Calculated properties

r²SCAN predicts that orthorhombic ZnPtNb<sub>2</sub> (space group No. 47) has a reflectance (450 nm) of 54 %, a reflectance (550 nm) of 56 %, a reflectance (633 nm) of 56 % and a reflectance (650 nm) of 56 %.
r2SCAN+rVV10 gives monoclinic CaSrN (space group No. 11) a reflectance (450 nm) of 24 %, a reflectance (550 nm) of 20 %, a reflectance (633 nm) of 20 % and a reflectance (650 nm) of 19 %.
r²SCAN gives LaPd2BiSb (space group P4/nmm) a reflectance (450 nm) of 45 %, a reflectance (550 nm) of 49 %, a reflectance (633 nm) of 47 % and a reflectance (650 nm) of 48 %.
r²SCAN gives cubic IrFe<sub>4</sub>Cr (space group No. 216) a reflectance (450 nm) of 59 %, a reflectance (550 nm) of 53 %, a reflectance (633 nm) of 58 % and a reflectance (650 nm) of 60 %.
r²SCAN gives orthorhombic In<sub>4</sub>RhBa (space group No. 51) a reflectance (450 nm) of 55 %, a reflectance (550 nm) of 61 %, a reflectance (633 nm) of 60 % and a reflectance (650 nm) of 60 %.
r²SCAN gives tetragonal Pd<sub>2</sub>Ta<sub>5</sub> (space group No. 139) a reflectance (450 nm) of 52 %, a reflectance (550 nm) of 52 %, a reflectance (633 nm) of 48 % and a reflectance (650 nm) of 48 %.
r2SCAN+rVV10 predicts that NiTh5Se4 (space group I4/m) has a reflectance (450 nm) of 28 %, a reflectance (550 nm) of 44 %, a reflectance (633 nm) of 54 % and a reflectance (650 nm) of 56 %.
r²SCAN predicts that hexagonal Zr<sub>4</sub>C<sub>3</sub>P (space group No. 194) has a reflectance (450 nm) of 44 %, a reflectance (550 nm) of 43 %, a reflectance (633 nm) of 40 % and a reflectance (650 nm) of 40 %.
r²SCAN predicts that monoclinic Sn<sub>4</sub>Pt<sub>2</sub>Sr<sub>3</sub> (space group No. 12) has a reflectance (450 nm) of 50 %, a reflectance (550 nm) of 45 %, a reflectance (633 nm) of 46 % and a reflectance (650 nm) of 48 %.
r²SCAN gives monoclinic ZnPdY<sub>2</sub> (space group No. 11) a reflectance (450 nm) of 44 %, a reflectance (550 nm) of 55 %, a reflectance (633 nm) of 61 % and a reflectance (650 nm) of 62 %.
r²SCAN gives orthorhombic IrRuV<sub>6</sub> (space group No. 38) a reflectance (450 nm) of 58 %, a reflectance (550 nm) of 61 %, a reflectance (633 nm) of 63 % and a reflectance (650 nm) of 64 %.
r²SCAN gives tetragonal Ru<sub>5</sub>Zr<sub>3</sub>Si<sub>2</sub> (space group No. 127) a reflectance (450 nm) of 53 %, a reflectance (550 nm) of 53 %, a reflectance (633 nm) of 54 % and a reflectance (650 nm) of 54 %.